DFT results

## ZrCl⁺ + F + 2e⁻ channel in electron ionization of gaseous ZrFCl
r²SCAN-D4//ωB97X-D3(BJ) results
remark: not checked against measurements
E_th (thermochemical, 0 K): 13.43 eV

## HfCl2I⁺ + Cl + 2e⁻ channel in electron ionization of gaseous HfCl3I
r²SCAN-D4//ωB97X-D3(BJ) results
remark: not checked against measurements
E_th (thermochemical, 0 K): 12.84 eV

## I⁻ formation from gaseous AuI2 by electron-induced ion-pair dissociation, leaving AuI⁺
ωB97M-V//ωB97X-D3(BJ) results
remark: not checked against measurements
E_th (thermochemical, 0 K): 7.61 eV

## gas-phase dissociative electron attachment e⁻ + MeNH2 → CH3⁻ + NH2, parent molecule: methylamine
B2GP-PLYP-D3(BJ)//ωB97X-D3(BJ) results
remark: not checked against measurements
E_th (thermochemical, 0 K): 3.51 eV

## gas-phase dissociative ionization e⁻ + HfCpH → HfH + Cp⁺ + 2 e⁻
r²SCAN-D4//ωB97X-D3(BJ) results
remark: not checked against measurements; a ground state's spin is unsure; a structure keeps a stray imaginary mode
E_th (thermochemical, 0 K): 12.75 eV

## CF3⁺ + Si(CF3) + 2e⁻ fragmentation channel of gas-phase Si(CF3)2 under electron impact
B2GP-PLYP-D3(BJ)//ωB97X-D3(BJ) results
remark: not checked against measurements
E_th (thermochemical, 0 K): 11.93 eV

## gas-phase DI process e⁻ + Ru(CO)3 → 2e⁻ + Ru(CO)2⁺ + CO
r²SCAN-D4//ωB97X-D3(BJ) results
remark: not checked against measurements
E_th (thermochemical, 0 K): 9.51 eV

## the gas-phase ion-pair formation e⁻ + MoCl(CO) → MoCl⁻ + CO⁺ + e⁻
PBE0-D3(BJ)//ωB97X-D3(BJ) results
remark: not checked against measurements; a ground state's spin is unsure
E_th (thermochemical, 0 K): 14.41 eV

## gas-phase dissociative electron attachment e⁻ + InMe2(AsH3) → InMe(AsH3)⁻ + CH3
r²SCAN-D4//ωB97X-D3(BJ) results
remark: not checked against measurements
E_th (thermochemical, 0 K): 0.79 eV

## gas-phase DI process e⁻ + SiCl2(NH2)2 → 2e⁻ + SiCl2(NH2)⁺ + NH2
B2GP-PLYP-D3(BJ)//ωB97X-D3(BJ) results
remark: not checked against measurements
E_th (thermochemical, 0 K): 11.65 eV

## gas-phase ion-pair formation e⁻ + SiMe3(dmp) → SiMe2(dmp)⁺ + CH3⁻ + e⁻, dmp: 3-dimethylaminopropyl
PBE0-D3(BJ)//ωB97X-D3(BJ) results
remark: not checked against measurements
E_th (thermochemical, 0 K): 7.51 eV

## electron-impact polar dissociation of SrH gas to H⁻ + Sr⁺
r²SCAN-D4//ωB97X-D3(BJ) results
remark: not checked against measurements
E_th (thermochemical, 0 K): 6.76 eV